Simulation summary

[r2SCAN] orthorhombic TiTaAl2 [Pmmn, orthorhombic], (100) face: E_vac − EF = 4.5 eV
[r2SCAN] La3AlN [P63/mmc], (10-11) surface: E_vac − EF = 2.9 eV
[r2SCAN] rhombohedral Zr9C6As4 [R-3m, rhombohedral], (01-12) face: E_vac − EF = 4.1 eV
[r2SCAN] orthorhombic hafnium digermanide (HfGe2) [Cmcm, orthorhombic], (001) face: E_vac − EF = 4.3 eV
[r2SCAN] tetragonal LiTa3Os4 [P4/mmm, tetragonal], (111) face: E_vac − EF = 4.1 eV
[r2SCAN] cubic NiGaSi [F-43m, cubic], (210) face, NSP calculation: E_vac − EF = 4.5 eV
[r2SCAN] rhombohedral MgHfZr4N6 [R-3m, rhombohedral], (10-14) face: E_vac − EF = 2.9 eV
[r2SCAN] tetragonal NiPd5 [P4/mmm, tetragonal], (100) face: E_vac − EF = 4.7 eV
[r2SCAN] orthorhombic TiNiGe [Pnma, orthorhombic], (210) face, NSP calculation: E_vac − EF = 4.6 eV
[PBEsol] monoclinic La4Au9Ga24 [C2/m, monoclinic], (010) face: E_vac − EF = 3.9 eV
[r²SCAN+rVV10] orthorhombic VCrP [Pnma, orthorhombic], (101) face: E_vac − EF = 4.4 eV
[r2SCAN] TiMoB3 [Cmcm], (111) surface: E_vac − EF = 4.5 eV
[r2SCAN] tetragonal TiFe2Co2Ni [P4/nmm, tetragonal], (101) face: E_vac − EF = 4.0 eV
[r2SCAN] hexagonal LaNi2 [P6_3/mmc, hexagonal], (10-10) face, NSP calculation: E_vac − EF = 2.7 eV
[r2SCAN] tetragonal Ti3Re2AuHg [P4/mmm, tetragonal], (001) face: E_vac − EF = 4.3 eV
[LDA] tetragonal SmRu2Si2 [I4/mmm, tetragonal], (116) face: E_vac − EF = 4.3 eV
[r2SCAN] tetragonal BaW24Al4B24As2 [P-42m, tetragonal], (001) face: E_vac − EF = 1.2 eV
[r²SCAN+rVV10] OsIr2 [Immm], (031) surface: E_vac − EF = 5.5 eV
[r²SCAN+rVV10] PtGe5As2 [P-1], (10-1) surface: E_vac − EF = 4.7 eV
[r2SCAN] monoclinic Nd5NSe4 [C2/m, monoclinic], (11-1) face: E_vac − EF = 2.8 eV
[r2SCAN] TlRh2O4 [Fd-3m], (100) surface: E_vac − EF = 4.2 eV
[r2SCAN] orthorhombic Ta8W7Au6 [Fmmm, orthorhombic], (001) face: E_vac − EF = 5.0 eV
[r2SCAN] rhombohedral Ta9Au2 [R-3m, rhombohedral], (11-20) face: E_vac − EF = 4.6 eV
[r2SCAN] trigonal Co3Al2Si [P-3m1, trigonal], (11-20) face: E_vac − EF = 4.8 eV
[r2SCAN] trigonal Ta2VC3 [P-3m1, trigonal], (10-12) face: E_vac − EF = 3.8 eV
[r2SCAN] trigonal Hf7C6O2 [P-3m1, trigonal], (0001) face: E_vac − EF = 5.2 eV
[r2SCAN] monoclinic YbTi8O6 [P2/m, monoclinic], (11-3) face: E_vac − EF = 3.2 eV
[r2SCAN] orthorhombic VNiPt [Cmcm, orthorhombic], (151) face: E_vac − EF = 4.6 eV
[r2SCAN] tetragonal CaScHf2ON3 [P4/nmm, tetragonal], (001) face: E_vac − EF = 3.1 eV
[r²SCAN+rVV10] PbLa2Sb2Te3 [Cmcm], (010) surface: E_vac − EF = 4.2 eV
[r2SCAN] orthorhombic ZrRuTe [Pnma, orthorhombic], (013) face: E_vac − EF = 3.8 eV
[r2SCAN] kagome Fe3Sn2, (10-11) face: E_vac − EF = 4.6 eV